Compound, Symmetry, Case, Method, Work function Φ [eV]
Ba5Si2N6, P212121, "(021) surface, ending in 2 Ba over Ba, N, N and 2 Ba", r2SCAN meta-GGA, 1.93
Ta₃Cr₃C, Fd-3m, "(100) surface plane, outermost layer a half layer of Cr₂C₂, subsurface 2 Cr", r2SCAN meta-GGA, 4.49
Y₅Al₂Sb, I4/mcm, "(110) surface plane, outermost layer 2 Y, subsurface Al", r2SCAN meta-GGA, 2.89
KCu₄As₂, R-3m, "(01-12) surface plane, outermost layer K, subsurface Cu", r2SCAN meta-GGA, 2.19
Li₉Al₄Sn₅, P-3m1, "(10-11) surface plane, outermost layer Li, subsurface Li and LiSn", r2SCAN meta-GGA, 3.47
CuV₆O₁₅, P-1, "(010) surface plane, outermost layer 2 O, subsurface 3 O", r2SCAN meta-GGA, 6.35
SrAg₅, P6/mmm, "(0001) surface plane, outermost layer SrAg₂, subsurface 3 Ag", r2SCAN meta-GGA, 3.58
La2Al2Ge3, C2/m, "(010) surface, ending in La2Al2Ge3 over La2Al2Ge3", r2SCAN meta-GGA, 3.48
Ag2NiRhO4, P2/m, "(001) surface, ending in 2 Ag over 2 O", r2SCAN meta-GGA, 5.00
Sr2As, I4/mmm, "(110) surface, ending in half a plane of Sr over SrAs", r²SCAN+rVV10, 2.15
UCu4Ag, F-43m, "(100) surface, ending in half a plane of Ag over 2 Cu", r2SCAN meta-GGA, 4.27
NbCuGa₂, P4/mmm, "(001) surface plane, outermost layer a half layer of Ga, subsurface NbCu", r2SCAN meta-GGA, 4.50
Hf₃Pd₄P₃, Pnma, "(101) surface plane, outermost layer P, subsurface Hf", r2SCAN meta-GGA, 4.64
Cu₃Cr₈SnS₁₆, R3m, "(10-14) surface plane, outermost layer a half layer of Cu, subsurface Cr₄S₈", r2SCAN meta-GGA, 5.38
Mg₂CoRh₅B₂, P4/mbm, "(110) surface plane, outermost layer 2 Co, subsurface MgRh₂", r2SCAN meta-GGA, 4.30
TiW₃, Fm-3m, "(100) surface plane, outermost layer TiW, subsurface 2 W", r2SCAN meta-GGA, 3.83
BiZr₂O₂, I4/mmm, "(001) surface plane, outermost layer a half layer of Bi, subsurface Zr", r2SCAN meta-GGA, 5.07
BaMg2InSn, P4/nmm, "(001) surface, ending in Ba over Sn", r2SCAN meta-GGA, 1.79
Pt₂NiGe, Fmmm, "(010) surface plane, outermost layer Ni, subsurface 2 Pt", r2SCAN meta-GGA, 5.13
Nb₃VS₆, P6₃22, "(10-11) surface plane, outermost layer Nb, subsurface S, S, Nb, S, S, Nb, S, S, Nb, S and V", r2SCAN meta-GGA, 4.02
Pt5InSi, P4/mmm, "(112) surface, ending in 2 Pt over PtInSi", r2SCAN meta-GGA, 5.14
SrAu₂Al₃, C2/m, "(11-3) surface plane, outermost layer Au, subsurface Al", r2SCAN meta-GGA, 3.78
CoPd2Se2, Ibam, "(110) surface, ending in half a plane of Pd over Se", r2SCAN meta-GGA, 4.73
ReAl₁₂, Im-3, "(211) surface plane, outermost layer Al, subsurface Al, Al and Al", r2SCAN meta-GGA, 4.26
V₈N, P4₂/mnm, "(110) surface plane, outermost layer a half layer of V, subsurface V₄N₂", r2SCAN meta-GGA, 3.87
BiInS₂, C2/m, "(001) surface plane, outermost layer S, subsurface In", r²SCAN+rVV10, 6.59
MgMo₂Si₂, P4/mbm, "(100) surface plane, outermost layer a half layer of Mg, subsurface Si", r2SCAN meta-GGA, 3.92
Pd₅AuGe, P4/mmm, "(100) surface plane, outermost layer Pd₂Au, subsurface Pd₃Ge", r2SCAN meta-GGA, 4.79
Co₅PtS₈, F-43m, "(110) surface plane, outermost layer a half layer of S, subsurface a half layer of Co, a half layer of S and Co₃PtS₄", r2SCAN meta-GGA, 5.52
La₉AlSn₂, P4/mmm, "(101) surface plane, outermost layer a half layer of La, subsurface LaSn, 2 La and LaSn", r2SCAN meta-GGA, 2.76
Sc4Pt5In, P4/mmm, "(101) surface, ending in half a plane of ScPt over PtIn", r2SCAN meta-GGA, 3.88
NdNiGa₂, Cmmm, "(100) surface plane, outermost layer NdNiGa₂, subsurface NdNiGa₂", r2SCAN meta-GGA, 3.99